{"formula": "C17H15BrO2", "sg": "#4", "xc": "r2SCAN+rVV10", "theoretical band gap [eV]": 2.08}
{"formula": "Tl2Lu3Cu5S8", "sg": "Cm", "xc": "r²SCAN", "theoretical band gap [eV]": 1.53}